First-principles data

compound, symmetry, functional, remark, result
C40H32N2O4, P-1, r2SCAN+rVV10, -, H–O nearest-neighbor distance 0.99 Å; H–N nearest-neighbor distance 1.02 Å; C–H nearest-neighbor distance 1.08 Å; shortest C–C distance 1.21 Å; C–O nearest-neighbor distance 1.24 Å
Cs3Rb2OsO6, C2/m, r²SCAN, -, ΔEf -1.47 eV atom⁻¹
NiMnSe4, P2/m, r2SCAN+rVV10, -, main component Vzz of the EFG tensor at Ni 0.44 ×10²¹ V/m²; asymmetry parameter of the electric field gradient at Ni 0.53; absolute value of eQV_zz/h at the nickel nucleus 1.73 MHz; position of the highest-frequency peak in the nickel NQR spectrum 0.905 MHz; main component Vzz of the EFG tensor at Mn -1.20 ×10²¹ V/m²; asymmetry parameter of the electric field gradient at Mn 0.75
RhPtZn3Sn2, P6_3/mmc, r²SCAN, -, Drude plasma energy ħΩ_p 5.51 eV; rms electron group velocity at EF 7.82 ×10⁵ m/s; product of electrical resistivity ρ and carrier mean free path λ 13.0 ×10⁻¹⁶ Ω m²; min. plasma freq. 4.48 eV; maximum plasma energy ħω_p 5.96 eV; electrical resistivity times electron mean free path (ρ·λ) for transport along the best axis 11.1 ×10⁻¹⁶ Ω m²
FeB-type EuCu, -, r²SCAN, "metallic, and in good metals electrons carry most of the heat", "Pugh's ratio B/G 2.13; longitudinal wave speed cL 2.92 km/s; transverse sound velocity 1.57 km/s; Debye velocity 1.75 km/s; θD 179 K; κph,min 0.40 W/m·K"
GaAlS2, C2/c, r2SCAN+rVV10, -, ΔEf -0.81 eV atom⁻¹
BaMn2F6, P-31m, r2SCAN+U, -, conduction-band effective mass parallel to the ab plane 0.53 m_0; me* along c 0.56 m_0
Ir7Cu, Fm-3m, r²SCAN, -, compression modulus 346 GPa